First-principles data

## unmodified nickel (111), ordered monolayer of the alcohol C8H18O (R-OH → RO* + ½ H2, R = octyl), 4.81 molecules per nm², 1 per cell
r2SCAN+rVV10 on rev-vdW-DF2 geometries results
remark: not checked against measurements; uncertain by about 0.2 μB
change in the ferromagnetic slab's spin moment on coating: -0.4 μB per molecule